{"compound": "CsCl-type SiRu", "system": "biaxially strained by +1.6% in the (001) plane", "method": "PET-OMat-S (machine-learned potential)", "mean atomic volume [A^3/atom]": 13.0}
{"compound": "C5Si7", "space_group": "No. 156", "system": "[1-100]–[0001] shear strain: +5.4%", "method": "TPSS", "density of states within about 0.4 eV of the Fermi energy [states/eV per atom]": 0.178}
{"compound": "MnSe", "space_group": "No. 216", "system": "ferromagnetic order", "method": "DFT (LDA)", "formation energy [eV atom⁻¹]": 0.11, "experiment": "MnSe (Fm-3m): formation enthalpy = -154.81 kJ/mol"}
{"compound": "MnS2", "space_group": "No. 205", "method": "DFT-PBEsol", "density of states within about 0.4 eV of the Fermi energy [states/eV per atom]": 0.641, "electron spin polarization in an energy window around E_F [%]": -94.86, "maximum spin magnetic moment on a single atom [μ_B]": 1.093, "experiment": "MnS2 (pyrite, Pa-3): ordered moment = 5 μB (for Mn)"}
{"compound": "NbTiO4", "space_group": "Cmmm", "method": "DFT-r2SCAN", "density of states within about 0.2 eV of the Fermi energy [states/eV per atom]": 0.558}
{"compound": "Ge3C", "space_group": "No. 115", "system": "[100]–[001] shear strain: +2.4%", "method": "DFT-PBE", "density of states within about 0.2 eV of the Fermi energy [states/eV per atom]": 0.112, "total energy per atom referenced to zero strain [meV atom⁻¹]": 2.494, "τ [GPa]": 1.882}
{"compound": "Nb5MoC3As3", "space_group": "No. 156", "method": "DFT-PBEsol", "remark": "doubtful: it includes the strain energy of another functional's geometry", "formation energy [eV atom⁻¹]": -0.46}
{"compound": "YSc2InN4", "space_group": "No. 119", "system": "uniaxial strain ε = -3% along [110]", "method": "DFT (LDA)", "calculated lowest direct bandgap [eV]": 0.446}